Relaxed structures from a DFT study of the gas-phase protolysis Ga(CH3)3 + CH3C(O)OH → Ga(CH3C(O)O)(CH3)2 + CH4

They can include metastable forms and fragments. Learned potentials proposed many of the starting structures.

The reactants' complex (5 C, 1 Ga, 13 H and 2 O atoms, singlet), relaxed in ωB97X-D3(BJ):
21
pbc="F F F"
Ga 0.149 0.056 -1.176
C 0.646 -1.862 -1.236
H 1.211 -2.17 -0.34
H 1.288 -2.069 -2.108
H -0.24 -2.511 -1.318
C -1.258 0.822 -2.326
H -2.145 0.17 -2.368
H -1.581 1.813 -1.967
H -0.893 0.949 -3.359
C 1.632 1.323 -0.662
H 2.075 1.624 -1.627
H 1.29 2.255 -0.18
H 2.485 0.921 -0.083
C -1.206 -0.391 3.046
H -1.097 0.434 3.764
H -2.263 -0.558 2.81
H -0.774 -1.292 3.508
C -0.446 -0.071 1.795
O -0.962 -0.048 0.683
O 0.838 0.179 2
H 1.253 0.428 1.142
